With TASK on r2SCAN geometries, we obtain for AlN (P63mc) with C on 6.25% of the Al sites (3.0×10²¹ cm⁻³) (periodic array of neutral dopants, at the undoped r2SCAN lattice, site symmetry m, no spin-orbit coupling) (remark: not checked against measurements) a mean energy of the minority-spin C p level in the conduction band (above the valence band edge) of 5.89 eV, a bottom of the minority-spin C p level in the conduction band (above the valence band edge) of 5.60 eV, a top of the minority-spin C p level in the conduction band (above the valence band edge) of 6.06 eV, a filling of the minority-spin C p level in the conduction band of 0.0 % and a share on C of the minority-spin C p level in the conduction band of 50 %.